formula, case, theory, remark, ΔEB(Zn 2p) with respect to the pristine-film Zn average [eV]
a-InGaZnO₄ obtained at a quenching rate of 270 K ps⁻¹, "Zn atom (neighbours O at 1.98, 2.07, 2.12 and 2.17 Å; H at 1.73 Å; nearest metal Zn at 2.78 Å; 1.73 Å from the defect) at interstitial H (charge -1; as H on metal; nearest metals Zn at 1.7 Å, In at 1.9 Å, Zn at 2.6 Å, Ga at 2.8 Å and Ga at 3.0 Å)", HSE06 ΔSCF on r²SCAN geometries, "not checked against measurements; a learned potential made the glass; usually not the lowest form at this charge; without the cell's charged background, about 0.2 eV higher per unit of positive charge", 0.17